| crystal | symmetry | system | functional | remark | result |
|---|---|---|---|---|---|
| B6NP5 | Pmm2 | +3% biaxial strain in the (001) plane | WC | - | directionally averaged hole effective mass (harmonic mean) 0.313 m₀ |
| ZrHf2SiO8 | Cmm2 | - | GGA-PBEsol | - | directionally averaged hole effective mass (harmonic mean) 2.171 m₀ |
| CSe2 | P42/mnm | at 2 GPa | mTASK | doubtful | directionally averaged hole effective mass (harmonic mean) 0.719 m₀ |
| Zn2Ba4PNAs2 | Pm | -1.5% biaxial strain in the (001) plane, other dimensions held | GGA-PBEsol | - | directionally averaged hole effective mass (harmonic mean) 0.264 m₀; strain energy E_s 4.122 meV atom⁻¹; mean in-plane stress (negative in compression) -1.568 GPa |
| C7H5Br2NO2 | P-1 | at 1 GPa | r2SCAN+D3(BJ) | - | directionally averaged hole effective mass (harmonic mean) 2.452 m₀ |
| AuLaSe2 | Pnnm | - | vdW-DF | - | directionally averaged hole effective mass (harmonic mean) 0.736 m₀ |
| C3H6N6O5 | P21/c | at 6 GPa | PBEsol+D3(BJ) | - | directionally averaged hole effective mass (harmonic mean) 5.741 m₀ |
| Al7PSb6 | I-4m2 | - | N12 | - | directionally averaged hole effective mass (harmonic mean) 0.202 m₀ |
| Mg2ZnHgSSe3 | Pm | at 4 GPa | GGA-PBEsol | - | directionally averaged hole effective mass (harmonic mean) 0.274 m₀ |
| NaLaHf2O6 | P4/mmm | - | r²SCAN | doubtful | directionally averaged hole effective mass (harmonic mean) 1.599 m₀ |
| Sn3STe2 | Cm | - | r²SCAN | - | directionally averaged hole effective mass (harmonic mean) 0.090 m₀; Voigt–Reuss–Hill shear modulus 18.13 GPa; VRH Young's modulus 44.90 GPa; VRH Poisson's ratio 0.238; longitudinal sound velocity v_l (polycrystalline) 3.007 km/s |
| CoLiSi2O6 | R3 | - | HSE | doubtful | directionally averaged hole effective mass (harmonic mean) 2.295 m₀ |
| MgHgZn2Te4 | Amm2 | - | EV93 | - | directionally averaged hole effective mass (harmonic mean) 0.204 m₀ |
| CsB3S5 | P1 | +1.5% uniaxial strain along [100] | r²SCAN | - | directionally averaged hole effective mass (harmonic mean) 2.133 m₀; strain energy E_s 0.882 meV atom⁻¹; σ (uniaxial, tension positive) 0.824 GPa |
| HgK2Rb2P2 | R-3m | - | r²SCAN | - | directionally averaged hole effective mass (harmonic mean) 2.040 m₀; Voigt–Reuss–Hill shear modulus 8.38 GPa; VRH Young's modulus 21.56 GPa; elastic modulus C11 29.37 GPa; elastic modulus C12 11.58 GPa |
| Y2O2Te | I4/mmm | +2% biaxial strain in the (110) plane | EV93 | - | directionally averaged hole effective mass (harmonic mean) 0.446 m₀ |